Computed values

V2Mn in P-3m1, (0001) surface, 13.0 Å film / GGA-PBE (remark: doubtful) / theoretical electronic band gap: 0.00 eV
Sn2S3Se in P3m1, N_S (site 6 of 6), 1 in every 18 substituted / PBE0 / theoretical HOMO-LUMO gap: 1.815 eV / highest spin magnetic moment among all atomic sites: 0.602 Bohr magnetons
Zn2Na2S3 in P2_1/c / GGA-PBEsol / shortest nearest-neighbor distance: 2.304 Å
Ti2ZrHfMg2O10 in Cm / GGA-PBEsol (remark: doubtful) / average electron effective mass: 2.89 m0